Simulation summary

trigonal Al3 As2 P1 (P3m1) by PBEsol on HSE06 bands+SOC => μn (directional avg., T = 300 K) 467.1 cm² V⁻¹ s⁻¹, electron mobility in the ab plane at 300 K 469.9 cm² V⁻¹ s⁻¹, c-axis electron mobility μn (300 K) 461.6 cm² V⁻¹ s⁻¹, μp at 300 K (isotropic average) 225.6 cm² V⁻¹ s⁻¹, hole mobility in the ab plane at 300 K 304.5 cm² V⁻¹ s⁻¹, hole mobility parallel to c at T = 300 K 67.94 cm² V⁻¹ s⁻¹
rhombohedral Au1 H2 Li1 (R-3m), -1.5% strain applied along the [0001] axis by PBEsol on HSE06 bands+SOC => μn (directional avg., T = 300 K) 1424 cm² V⁻¹ s⁻¹, electron mobility parallel to the applied stress at 300 K 400.5 cm² V⁻¹ s⁻¹, electron mobility μe at 300 K averaged over directions normal to the stress axis 1935 cm² V⁻¹ s⁻¹